Simulation summary

When an O vacancy with added H near the interface of amorphous Al2O3 on amorphous InGaZn4O7 (1.9 Å into the amorphous Al2O3 from interface 1) is calculated with DFT (r2SCAN) (remark: one site in one model; one charge is only metastable; the passivant doesn't stay bonded at the defect; the same calculation in HSE06 missed its lab check), the thermodynamic charge-state transition energy (+3/+1) measured from the valence band top of amorphous InGaZn₄O₇ is 1.89 eV. We ran TASK on near-interfacial V_O defect with one N atom added, a-HfO₂ on a-InGaZn₄O₇ (depth in a-InGaZn₄O₇ = 0.9 Å, relative to interface 2) (remark: one site in one model; a metastable level in HSE06; the glass itself may hold the carrier; includes a wider rearrangement of the stack; the same calculation in HSE06 missed its lab check) and found that its thermodynamic charge-state transition energy (+4/+3) measured from the valence band top of amorphous InGaZn₄O₇ is 1.40 eV and its thermodynamic charge-state transition energy (+2/+1) measured from the valence band top of amorphous InGaZn₄O₇ is 1.53 eV.